Calculated properties

[PBE] Pb4Hf3ZrO12 (space group I4mm) (remark: doubtful: it includes the strain energy of another functional's geometry): enthalpy of mixing ΔH_mix from the P4mm end members PbHfO3 and PbZrO3 = 1.060 meV atom⁻¹
[PBEsol] Pb4HfZr3O12 (space group I4mm) (remark: doubtful: the cell and its end members may not have kept one structure): enthalpy of mixing ΔH_mix from the P4mm end members PbHfO3 and PbZrO3 = 0.561 meV atom⁻¹
[SevenNet-0 (machine-learned potential)] Pb2HfZrO6 (space group P4mm): enthalpy of mixing ΔH_mix from the P4mm end members PbHfO3 and PbZrO3 = 0.772 meV atom⁻¹